Computed values

| Compound | Space group | System | Functional | Result |
|---|---|---|---|---|
| YAgSSe | No. 35 | - | PBEsol | lowest optical phonon at the zone centre (negative if imaginary) 42.35 cm⁻¹ |
| Hf2ZrGa3Al6 | No. 69 | +1.6% (001) biaxial strain, out-of-plane dimension fixed | optB88-vdW | density of states within about 0.4 eV of the Fermi level 0.323 states/eV per atom |
| K5NaO2Po | No. 123 | - | DD-RSH-CAM | calculated smallest direct gap 2.604 eV |
| BaSrI4 | No. 166 | - | r²SCAN | static dielectric constant 9.0 |